interstitial H near the interface of amorphous ZrO2 on amorphous Al2O3, 0.6 Å into the amorphous Al2O3 from interface 1, bonded to 1 O at charge +1, bonded to 1 Al + 1 Zr at charge -1
functional: hybrid DFT (HSE06)
remark: one site in one model; the H stays a proton, with its electrons on the stack's own atoms
total spin magnetic moment (q = 0): 1 μB
length of the shortest bond formed by the H atom, with O, charge state 0: 0.962 Å
intrinsic atomic orbital charge, H atom, q = 0: 0.40 e
max. Hirshfeld spin per atom (Zr, q = 0): 0.44 μB

a Ga dangling bond (backed by three N) with added H near the interface of SiO2 on GaN(1-100), 0.6 Å into the GaN from interface 1
functional: hybrid DFT (HSE06)
remark: one site in one model; the passivant doesn't stay bonded at the defect; the defect moves or rebonds away from this site
total spin magnetic moment (q = +2): 0.00 μB

Se-site Pd in free-standing 2H-MoSe₂ single layer
functional: hybrid DFT (HSE06)
remark: such sites, shapes and spins missed their lab check
spin magnetic moment per supercell, charge state 0: 0.0 μB
shortest Pd–Mo bond length, charge state 0: 2.67 Å
atomic charge of Pd by Bader partitioning, total charge 0: -0.25 e
spin magnetic moment per supercell, charge state -1: 1 μB
shortest Pd–Mo bond length, charge state -1: 2.64 Å
atomic charge of Pd by Bader partitioning, total charge -1: -0.29 e

one extra Ca atom in amorphous SiC:H containing 42% H, charge 0, mean over cells
functional: DFT (r2SCAN)
remark: the glass is a bond-switching model
total magnetic moment in the initial state of migration: 0 μB
distance from Ca to its nearest atom at the start of migration: 2.25 Å
deformation energy of the glass, initial site of the hop: 3.82 eV

O dangling bond (backed by two Hf) with Cl in place of the O near the interface of amorphous HfO2 on monolayer WSe2, 1.5 Å into the amorphous HfO2 from interface 1
functional: HSE06+D3(BJ)
remark: one site in one model
total spin magnetic moment (q = 0): 0.00 μB
length of the shortest bond formed by the Cl atom, with Hf, charge state 0: 2.55 Å
intrinsic atomic orbital charge, Cl atom, q = 0: -0.32 e

N_O + H near the interface of amorphous HfO₂ on amorphous InGaZn₄O₇, 6.7 Å into the amorphous InGaZn4O7 from interface 1
functional: hybrid DFT (HSE06)
remark: one site in one model; the passivant doesn't stay bonded at the defect; its depth differs with its charge
total spin magnetic moment (q = +3): 1 μB
max. Hirshfeld spin per atom (N, q = +3): 0.62 μB

an N vacancy near the interface of Si3N4 on Si(111), 5.1 Å into the amorphous Si3N4 from interface 2, at a site bonded to 3 Si
functional: hybrid DFT (HSE06)
remark: one site in one model
total spin magnetic moment (q = 0): 1 μB
minimum Si–Si distance across the vacancy (q = 0): 2.54 Å
max. Hirshfeld spin per atom (Si, q = 0): 0.40 μB

interstitial Al in amorphous MgAl₂O₄, charge 0, mean over cells' lowest sites
functional: DFT (r2SCAN)
remark: a learned potential made the glass; an electronic state is unsure
total magnetic moment: 1 μB

Nb on Hf's site beside a vacancy of S in free-standing monolayer 1T-HfS2
functional: hybrid DFT (HSE06)
remark: such sites, shapes and spins missed their lab check
spin magnetic moment per supercell, charge state +2: 1 μB
shortest Nb–S bond length, charge state +2: 2.25 Å
atomic charge of Nb by Bader partitioning, total charge +2: 1.84 e
spin magnetic moment per supercell, charge state +1: 2 μB
shortest Nb–S bond length, charge state +1: 2.34 Å
atomic charge of Nb by Bader partitioning, total charge +1: 1.68 e

C vacancy with 3 N in place of 3 Si beside it near the interface of SiO2 on the polar faces of 4H-SiC, 3.8 Å into the 4H-SiC from interface 1, the Si face, (0001), of 4H-SiC against SiO2
functional: hybrid DFT (HSE06)
remark: one site in one model; a broken-symmetry spin state
total spin magnetic moment (q = +2): 1 μB
max. Hirshfeld spin per atom (C, q = +2): 0.47 μB

interstitial hydrogen near the interface between amorphous SiO₂ and the underlying amorphous InGaZnO₄, 3.5 Å into the amorphous InGaZnO4 from interface 1, bonded to 1 O at charge +1, bonded to 1 Ga at charge -1
functional: hybrid DFT (HSE06)
remark: one site in one model; its depth differs with its charge
total spin magnetic moment (q = -1): 0.00 μB
length of the shortest bond formed by the H atom, with Ga, charge state -1: 1.615 Å
intrinsic atomic orbital charge, H atom, q = -1: -0.21 e

N dangling bond (backed by two Si) with O in place of the N near the interface of Si4O5N2 on Si(001), 3.7 Å into the amorphous Si4O5N2 from interface 2
functional: hybrid DFT (HSE06)
remark: one site in one model
total spin magnetic moment (q = 0): 0.00 μB
length of the shortest bond formed by the O atom, with Si, charge state 0: 1.638 Å
intrinsic atomic orbital charge, O atom, q = 0: -0.91 e

near-interface V_As at the cation-terminated In₀.₅Ga₀.₅As(001)/Al₂O₃ interface, 1.9 Å into the In0.5Ga0.5As from interface 2, the lower cation-terminated (001) face of In0.5Ga0.5As against Al2O3, at a site bonded to 2 Ga + 2 In
functional: hybrid DFT (HSE06)
remark: one site in one model
total spin magnetic moment (q = -2): 1 μB
shortest distance between neighbouring atoms across the vacancy, Ga-In, charge state -2: 2.69 Å
max. Hirshfeld spin per atom (Ga, q = -2): 0.18 μB

Si dangling bond (backed by three O) with added SH near the interface of SiO2 on Si(001), 3.1 Å into the amorphous SiO2 from interface 1
functional: hybrid DFT (HSE06)
remark: one site in one model
total spin magnetic moment (q = 0): 0.00 μB

substitutional defect Te_Se in an unsupported 1T-ZrSe₂ sheet one monolayer thick
functional: hybrid DFT (HSE06)
remark: such sites, shapes and spins missed their lab check
spin magnetic moment per supercell, charge state +2: 0.0 μB
shortest Te–Se bond length, charge state +2: 2.60 Å
atomic charge of Te by Bader partitioning, total charge +2: -0.28 e
spin magnetic moment per supercell, charge state 0: 0.0 μB
shortest Te–Zr bond length, charge state 0: 2.91 Å
atomic charge of Te by Bader partitioning, total charge 0: -0.88 e

adsorbed antimony atom on a freestanding β-Sb monolayer
functional: hybrid DFT (HSE06)
remark: such sites, shapes and spins missed their lab check
spin magnetic moment per supercell, charge state +1: 0.0 μB
spin magnetic moment per supercell, charge state 0: 1 μB
spin magnetic moment per supercell, charge state -1: 0.0 μB